1. methylated amorphous SiO2 (a model of SiOCH), with 2.8 Si-CH3 and 1.4 OH per nm², chlorotrimethylsilane adsorbed, 1.45 nm² cell: HSE06-D3(BJ)//r²SCAN+rVV10 (remark: not checked against measurements; one patch of a glass that a learned potential made; the slab may have a lower form) molecular adsorption energy, E(surface + molecule) − E(surface) − E(molecule) -0.73 eV
2. gas-phase oxidative addition Pt(CH3)2(cod) + NH3 → PtH(CH3)2(NH2)(cod), cod: 1,5-cyclooctadiene: ωB97X-D3(BJ) net charge on the Pt atom in reactant 1 by Hirshfeld partitioning 0.36 e, length of the nitrogen–hydrogen bond that reacts in the second reactant 1.01 angstrom, Mayer bond order of the reacting N-H bond in the second reactant 1.00, Hirshfeld charge on N in the second reactant -0.33 e
3. a free-standing (111) film of 2 cation layers cut from cubic P-43m HfO2, bare: r²SCAN+rVV10 (remark: not checked against measurements; the film left that phase as it relaxed, and what it became depends on the search) surface excess stress per side of the slab, parallel to the 7.16 Å cell axis (negative if compressive) 6.08 N/m, excess in-plane normal force per unit width per face perpendicular to the 7.16 Å cell edge (positive in tension) 6.08 N/m, magnitude of the excess stress σxy per face (x along the 7.16 Å cell edge) 0.01 N/m
4. clean β-Si3N4(0001) surface, C atom (bonded to 3 H and Al, and to Si of the surface) of intact adsorbed AlMe2Cl, areal coverage of 0.67 per square nanometer: r²SCAN on r²SCAN+rVV10 geometries (remark: the surface is metastable, as it has a lower form; at best metastable, as a reacted form is lower) net Bader charge of the carbon atom in the ground state -0.80 e, Bader charge on C in the core-hole state, including the charge of the hole -1.49 e, ΔN_Bader of the adsorbate (core-hole state minus ground state, overestimates charge transfer) 0.25
5. amorphous InGaZnO4 with 6.9 OH groups/nm², C atom (in C4H10Al; bonded to 3 H and C; C-C 1.54 Å) of reacted AlEt3 (split into C4H10Al (on O) and C2H5 (on Ga)), areal coverage of 0.86 per square nanometer: PBEsol ΔSCF on r²SCAN+rVV10 geometries (remark: its lab check passed, but had no case like this; one small patch, and a learned potential made the glass; the surface is metastable, as it has a lower form; other products may be lower) binding energy Eb of the carbon 1s level with respect to the vacuum level of the surface without adsorbates (calibrated to one measured line) 289.82 eV
6. 3C-SiC (space group F-43m) doped with 1.5×10²¹ cm⁻³ Sb occupying 3.12% of the C sites, periodic neutral impurities, r2SCAN lattice of the undoped host, spin-orbit coupling neglected: HSE06 on r²SCAN geometries (remark: this method missed its lab check) theoretical carrier-induced bandgap shift at matched electron density (undoped host, uniform neutralising background) -0.052 eV, m*_opt (undoped host + jellium, same electron concentration) 0.358 m_e, unscreened Drude plasma energy with the dopants replaced by jellium at the same free-electron density 2.41 eV
7. aqueous cleavage of the Si-O bond of Si(OH)-O at a corner of the cage Si4O6, whose other corners bear H (a cluster model of SiO2) by HF, microsolvated by 3 extra waters, 1 mol/L etchant, associative route: ωB97M-V/SMD//B3LYP-D4 (remark: this method missed its lab check) gas-phase electronic component of the free-energy barrier at 25 °C -10.5 kJ/mol, solvation contribution to the Gibbs free energy of activation (implicit solvent, 25 °C) -2.8 kJ/mol, ZPE correction to the activation free energy at 25 °C 4.6 kJ/mol, thermal correction to ΔH‡ at 25 °C (ZPE not included) 0.0 kJ/mol, entropic contribution (−TΔS‡) to the Gibbs free energy of activation at 25 °C 52.3 kJ/mol
8. SiClI2* → SiClI* + I* on Co/Si-terminated CoSi(100): RPBE//rev-vdW-DF2 Ea from the adsorbed reactant 0.20 eV